formula; symmetry; case; functional; remark; result
Sc2AgZn; Cmcm; -; AM05; -; formation energy -0.32 eV/atom
MnFeAl2; Fm-3m; -; hybrid DFT (HSE06); -; computed energy gap 0.00 eV
BaGa2H6; R3m; -; rVV10; -; formation energy -0.10 eV/atom
KLa2FeO6; R-3; -; DFT (r2SCAN); -; effective mass of electrons 2.10 mₑ
V3Mo; Fm-3m; -; DFT (r2SCAN); -; "electronic density of states near the Fermi level (within about 0.4 eV) 1.369 states/eV per atom; isotropic shear modulus μ (Hill approximation) 31.53 GPa; isotropic Young's modulus in the Voigt–Reuss–Hill (VRH) scheme 90.16 GPa; maximum phonon frequency at Γ (simulation cell) 286.3 cm-1; ΔE_mix vs. Im-3m Mo and Im-3m V -65.09 meV/atom; Poisson's ratio ν_H in the Hill approximation 0.430"
Sr2AlFeO6; Fm-3m; -; PBEsol+SOC; not the ground state; magnetic moment 0.30 μ_B/atom
Sn2ZrF8; C2/m; (001) in-plane biaxial strain of +2.4%, no out-of-plane cell relaxation; rVV10; -; lowest q = 0 optical phonon frequency ν_opt (minus sign if imaginary) 58.45 cm-1
Ga3NAs2; P3m1; biaxially strained by -1.2% in the (10-10) plane; MACE-MPA-0 (machine-learned potential); without LO-TO splitting; ω_max(Γ) 528 cm-1
SrScAgSe3; Cmcm; -; SevenNet-0 (machine-learned potential); -; "isotropic shear modulus μ (Hill approximation) 16.55 GPa; isotropic Young's modulus in the Voigt–Reuss–Hill (VRH) scheme 44.37 GPa; Poisson's ratio ν_H in the Hill approximation 0.340; longitudinal wave speed c_L in a polycrystal 3.544 km s⁻¹; polycrystalline shear wave velocity 1.744 km s⁻¹; Debye temperature derived from elastic moduli 201.4 K"
TaRhGe; F-43m; -; RPA@r2SCAN; -; formation energy -0.55 eV/atom
Mg2Cd5Se7; R3m; -; vdW-DF-cx; doubtful: it includes the strain energy of another functional's geometry; formation energy -0.76 eV/atom
antiperovskite Mn3CuN; Pm-3m; -; MACE-MPA-0 (machine-learned potential); not the ground state; lowest q = 0 optical phonon frequency ν_opt (minus sign if imaginary) 147.7 cm-1
Y2ZrN2; R-3m; -; rVV10; -; "C33 216.7 GPa; C44 7.95 GPa; Poisson's ratio ν_H in the Hill approximation 0.355"
KTiF2Br2; P4/mmm; -; MS-PBEl; -; magnetic moment 0.17 μ_B/atom
BaPt4In; F-43m; -; hybrid DFT (HSE06); -; formation energy -0.64 eV/atom
ThTl2F6; P-62m; -; LDA (VWN); -; computed energy gap 3.69 eV